The In–F complex (In_Hf–F_O) in m-HfO2 (charge -1, spin 1/2, on the O site with 3 Hf at a mean 2.08 Å, about C1 symmetry, nucleus: Hf with 7 O at 2.06 to 2.24 Å, 4.01 Å from the atom with the most spin) was studied in DD-PBE0 on HSE06 geometries (remark: this charge is never the stable one), where its N↑ − N↓ in the atom's Voronoi cell equals 0.015 electrons.
Within optB86b-vdW, a stack of two MoSSe monolayers with opposing dipoles (Se-Mo-S/S-Mo-Se) in the AbA BcB arrangement (compressive normal stress of 4 GPa across the layers, letters run bottom to top, capital letters denote anions) (remark: not checked against measurements; sensitive to the choice of valence shells) is found to have an interlayer distance between facing atomic planes of 2.671 Å.
Within ωB97X-D3(BJ), the gas-phase oxidative addition Ir[MeNC(Me)NMe](CO) + SiH2Cl2 → Ir[MeNC(Me)NMe](SiH2Cl)Cl(CO) (Me-amd: N,N'-dimethylacetamidinate) is found to have a net charge on the Ir atom in reactant 1 by Hirshfeld partitioning of 0.06 e, a reacting Si-Cl bond distance in reactant 2 of 2.04 Å, a Mayer bond order (MBO) of the reactive Si–Cl bond in the second reactant of 1.18 and a Hirshfeld charge at the Si center of the second reactant of 0.35 e.
Within r2SCAN + harmonic transition-state theory, an intact Al–O bond close to the SiO2/polar-face Al0.25Ga0.75N interface (0.1 Å into the amorphous SiO2 from interface 1, the metal face, (0001), of Al0.25Ga0.75N against SiO2, total charge 0, reaction: Al-O + H2 → Al-H + H-O) (remark: one path at one site in one model; the reactants have a lower arrangement; only H's modes are counted; no tunnelling; not checked against measurements) is found to have a factor by which the forward reaction is faster with hydrogen than with deuterium at 125 °C of 1.8 and a factor by which the forward reaction is faster with hydrogen than with deuterium at 400 °C of 1.8.